DFT results

* wurtzite Ga0.75Sc0.25N doped with 16.7% Gd on the cation sites, cell relaxed to zero stress, single Ga28Sc12Gd8N48 SQS, all units switched together via the layered hexagonal phase: r²SCAN+rVV10 (remark: 4f levels left out) volume per cation at the transition state 25.36 Å3, transition-state c/a ratio 1.325, calculated electronic band gap (at the transition state) 1.61 eV
* Pca2₁ HfO2 with 3.12% Mg on cation sites, compensated by vacancies on 1.56% of O sites, biaxially strained (+1%) (001) film, single Hf31MgO63 SQS, coherent polarization reversal through the tetragonal structure: r²SCAN+rVV10 (remark: the tetragonal structure is distorted) volume per cation at the transition state 33.64 Å3, calculated electronic band gap (at the transition state) 4.72 eV
* Si-substituted wurtzite Al0.67Sc0.33N (cation-site fraction 12.5%) with compensating cation vacancies (cation-site fraction 4.17%), zero pressure, single Al24Sc16Si6N48 SQS realization, lowest switching path found with all atoms free to move independently, 48 f.u.: r²SCAN+rVV10 volume per cation at the transition state 22.68 Å3, transition-state c/a ratio 1.473, calculated electronic band gap (at the transition state) 2.77 eV
* tetragonal HfO2:Ce (P42/nmc, Ce at 12.5% of cations), epitaxially strained to the (111) plane of the polar phase at -2% biaxial strain, in its own lowest-energy orientation, single Hf28Ce4O64 SQS: r²SCAN+rVV10 (remark: the tetragonal cell is distorted, and is tetragonal only on average) crystal volume per cation-sublattice site 34.51 Å3, half the trace of the in-plane stress tensor (tensile positive) 0.9 GPa